DFT results

When Ti6NbV2Zn3 in Cmmm is calculated with AM05 (remark: doubtful: it includes the strain energy of another functional's geometry), the mixing energy relative to Ti2VZn and Ti2NbZn in the P4/mmm structure is 8.822 meV/atom.